* clean germanium-terminated silicon (001) surface, 2×1, neutral Sb atom on Si's site, 2.36 nm² cell: rev-vdW-DF2//r2SCAN+rVV10 (remark: r2SCAN+rVV10 missed its lab check; may include the trapping of the dopant's carrier) E(layer 2) − E(layer 9) -0.61 eV, E_seg(9→3), inter-row site, negative = favourable -0.34 eV, E_seg(9→3), site below a dimer row, negative = favourable -0.18 eV, segregation energy to the 4th atomic layer from the 9th, between the dimer rows (negative = energetically favored) -0.30 eV, layer-9-to-layer-4 segregation energy, beneath-dimer-row position, negative values favour segregation -0.19 eV, energy of the atom in the sixth layer relative to the ninth layer -0.12 eV
* clean antimony-terminated silicon (001) surface, 2×1, neutral Ga atom on Si's site, 2.36 nm² cell: rev-vdW-DF2//r2SCAN+rVV10 (remark: r2SCAN+rVV10 missed its lab check) E(layer 2) − E(layer 9) -0.37 eV, E_seg(9→3), inter-row site, negative = favourable -0.24 eV, segregation energy to the 4th atomic layer from the 9th, between the dimer rows (negative = energetically favored) -0.14 eV, layer-9-to-layer-4 segregation energy, beneath-dimer-row position, negative values favour segregation 0.09 eV, energy of the atom in the sixth layer relative to the ninth layer -0.01 eV
* clean antimony-terminated silicon (001) surface, 2×1, neutral Al atom on Si's site, 2.36 nm² cell: RPBE//r2SCAN+rVV10 (remark: r2SCAN+rVV10 missed its lab check) E(layer 2) − E(layer 9) -0.54 eV, E_seg(9→3), inter-row site, negative = favourable -0.36 eV, segregation energy to the 4th atomic layer from the 9th, between the dimer rows (negative = energetically favored) -0.23 eV, layer-9-to-layer-4 segregation energy, beneath-dimer-row position, negative values favour segregation 0.12 eV, energy of the atom in the sixth layer relative to the ninth layer -0.02 eV
* H/Si(001)-(2×1) surface, neutral N atom on Si's site, 2.36 nm² cell: HSE06-D3(BJ)//r2SCAN+rVV10 (remark: r2SCAN+rVV10 missed its lab check; includes a rearrangement of the surface; the dopant has lost some of that site's bonds) segregation energy from the ninth atomic layer to the second atomic layer (negative if favourable) -0.95 eV
* clean Si(001)-2×1, with its top layer of Ge, neutral As atom on Si's site, 2.36 nm² cell: rev-vdW-DF2//r2SCAN+rVV10 (remark: r2SCAN+rVV10 missed its lab check; may include the trapping of the dopant's carrier) E(layer 2) − E(layer 9) -0.46 eV, E_seg(9→3), inter-row site, negative = favourable -0.16 eV, E_seg(9→3), site below a dimer row, negative = favourable -0.27 eV, segregation energy to the 4th atomic layer from the 9th, between the dimer rows (negative = energetically favored) -0.17 eV, layer-9-to-layer-4 segregation energy, beneath-dimer-row position, negative values favour segregation -0.30 eV, energy of the atom in the sixth layer relative to the ninth layer -0.11 eV
* clean antimony-terminated silicon (001) surface, 2×1, neutral Sb atom on Si's site, 2.36 nm² cell: RPBE//r2SCAN+rVV10 (remark: r2SCAN+rVV10 missed its lab check) E(layer 2) − E(layer 9) -0.23 eV, E_seg(9→3), inter-row site, negative = favourable -0.06 eV, segregation energy to the 4th atomic layer from the 9th, between the dimer rows (negative = energetically favored) -0.07 eV, layer-9-to-layer-4 segregation energy, beneath-dimer-row position, negative values favour segregation 0.08 eV, energy of the atom in the sixth layer relative to the ninth layer -0.01 eV
* clean germanium-terminated silicon (001) surface, 2×1, neutral In atom on Si's site, 2.36 nm² cell: r2SCAN+rVV10 (remark: this method missed its lab check; may include the trapping of the dopant's carrier) E(layer 2) − E(layer 9) -0.89 eV, E_seg(9→3), inter-row site, negative = favourable -0.47 eV, E_seg(9→3), site below a dimer row, negative = favourable -0.83 eV, segregation energy to the 4th atomic layer from the 9th, between the dimer rows (negative = energetically favored) -0.36 eV, energy of the atom in the sixth layer relative to the ninth layer -0.08 eV